{"compound": "(-111)-oriented monoclinic ZrO2 after surface hydroxylation (4.5 × 10¹⁴ OH/cm² in bridging sites)", "system": "C atom (in C2F3O2; bonded to 2 O and C) of the adsorbed product of the step OH* + CF3COOH → O2CCF3* + H2O, θ = 0.75 nm⁻²", "method": "r2SCAN+rVV10", "remark": "the product may have lower forms", "shortest bond length C-O [Å]": 1.24, "longest bond length C-O [Å]": 1.26, "bond length C-C [Å]": 1.55, "height above the adsorbate-free surface's top heavy atom [Å]": 1.1}